Computed values

Formula, Space group, Case, Functional, Remark, Result, experimental value
GaN4ScY2, #12, "neutral Y monovacancy, 32-atom supercell, referenced to the pure elements", DFT-r2SCAN, -, defect formation energy 8.22 eV, -
CsRbCu2F6, I422, -, PBEsol+DMFT, -, largest lasting moment of a d shell in the paramagnet 0.955 μB; largest instantaneous moment of a d shell 0.981 μB, -
changchengite (BiIrS), -, -, DFT-PBEsol, -, bulk modulus 146 GPa, -
elemental sulfur, #145, "Pt at a substitutional site (site 1 of 2), 1 in every 27 substituted", HSE06+D3(BJ), -, calculated widest gap near the Fermi level 2.365 eV; calculated gap between filled and empty levels 2.365 eV, "undoped S (orthorhombic, Fddd): band gap = 2.6 eV"
B1 yttrium monoselenide, -, -, DFT (LDA), -, density of states within about 0.4 eV of the Fermi level 0.519 states/eV per atom, -
Mo3ReS4Se4, #44, -, DFT-HSE06, -, density of states within about 0.4 eV of the Fermi level 0.181 states/eV per atom, -
Ir4La2SbSn3, #115, "neutral interstitial O atom, cell size N_atoms = 30", DFT-r2SCAN, -, density of states within about 0.4 eV of the Fermi level 0.417 states/eV per atom, -
IrLaZn (11-20) surface, #187, 4.3 Å thick film, GAM, -, work function 2.91 eV, -
hexagonal gallium monotelluride, #194, "Pd-for-Ga substitution, 1 in every 16 substituted", HSE06+D3(BJ), doubtful: it includes the strain energy of another functional's geometry, substitution energy 1.34 eV, -
Al2BAs3, I-4m2, "Ga substituting for B, 1 in 5", revTPSS, doubtful: it includes the strain energy of another functional's geometry, substitution energy -2.04 eV, -
As2PtY2, -, "slab model of the (11-20) surface, ≈8-Å-thick layer with the outermost Pt substituted by Ni, indices in the ordered crystal's lattice basis", DFT-PBEsol, -, mean distance to the nearest neighbour 2.584 Å; height between the outermost atoms 6.554 Å; distance from a replaced site to the nearest atom of the rest of the film 2.381 Å, -
N4TaTi7, #12, far configuration, DFT-HSE06, doubtful: it includes the strain energy of another functional's geometry, interaction energy of the pair (negative for attraction) 0.095 eV, -
CaCoNiSi2 (100) surface, #119, 3.9 Å thick film, DFT-PBEsol, -, surface energy 1.71 J/m2, -
A15 Nb3Pt, #223, "Pd-for-Nb substitution, 1 in every 24 substituted", DFT-PBEsol, -, substitution energy -0.17 eV, -
Co2TaTe3, #11, -, r2SCAN+rVV10, -, density of states within about 0.4 eV of the Fermi level 0.439 states/eV per atom; spin polarisation near the Fermi level -44.78 %; largest spin moment on one atom 1.596 μB, -
AsCu3S4, #215, "neutral As antisite on the S site, cell size N_atoms = 32", r2SCAN+SOC, -, density of states within about 0.4 eV of the Fermi level 0.388 states/eV per atom, -
Ge6Se5S, Imm2, -, DFT (LDA), doubtful: it includes the strain energy of another functional's geometry, energy of formation -0.20 eV/atom, -
Cs2TaSI5, I4mm, "P substituting for S, 1 in 4", DFT-r2SCAN, -, substitution energy 2.91 eV, -
TaMoAs2, P-3m1, -, DFT-r2SCAN, -, density of states within about 0.2 eV of the Fermi level 0.411 states/eV per atom; mean Fermi velocity 4.574 10⁵ m/s, -
Ge4Ir, #152, "Ru-for-Ir substitution, 1 in every 6 substituted", DFT-HSE06, -, substitution energy 0.38 eV, -
HgMg2Se5Zn2, #119, -, DFT-PBEsol, -, elastic Debye temperature 219.3 K, -
CoMnO4, #12, "2D sheet, thickness 1 layer", rVV10, -, net moment 0.64 μB/atom, -
Au2CuTi, #123, -, EAM (force field), doubtful: it relaxed to a cell whose proportions differ from the given one's by over 8%; without LO-TO splitting, top optical phonon 212 cm-1, -
HgMg6Se6Te2Zn, #8, -, DFT-HSE06, -, density 4.242 g/cm³; mean distance to the nearest neighbour 2.573 Å; lattice constant a 13.94 Å; lattice constant b 8.630 Å; lattice constant c 10.18 Å; β of the conventional cell 133.1 °, -